| crystal | system | functional | remark | result |
|---|---|---|---|---|
| 3C-SiC (F-43m) with B on 3.12% of the C sites (1.5×10²¹ cm⁻³) | periodic array of neutral dopants, at the undoped r2SCAN lattice | DFT (r2SCAN) | not checked against measurements | mean linear lattice strain if the cell were freed 0.246 %; linear lattice strain per dopant density 1.63 Å³; calculated change in the band gap from the dopants' lattice strain alone 0.005 eV |
| wurtzite Al0.75Sc0.25N doped with Hf (6.25% of cation sites), charge-compensated by cation vacancies (2.08% of cation sites) | (0001) film, εxx = εyy = -2%, single SQS cell (Al32Sc12Hf3N48) | r²SCAN+rVV10 | - | effective coordination number of N 3.7; mean bond length of N 1.926 Å |
| the reaction H2* → 2 H* on Mo(110) precovered with 8.9 Cl per nm² | 1.12 nm² cell | rev-vdW-DF2 | this method missed its lab check on clean surfaces' barriers; the layer rearranges into a higher form than its reference, and a lower one may exist | reverse activation barrier from the separately adsorbed products 0.92 eV |
| cleavage of the Ga–P bond by HF in water for the Ga(OH)2(H2O)-PH2 cluster model of GaP | no further explicit waters, etchant at 1 mol/L, a path on which the metal first binds the new group | LC-ωPBE-D3(BJ)/SMD//B3LYP-D4 | this method missed its lab check; the change with temperature is unreliable; the metal has fewer neighbors than in many solids, so may react far more easily than its film; the metal may hold too few waters; ωB97M-V's barriers on metals are below measured ones | log10 of the Eyring rate per bond in s⁻¹ (80 °C, 1 mol/L of etchant) 3.1 |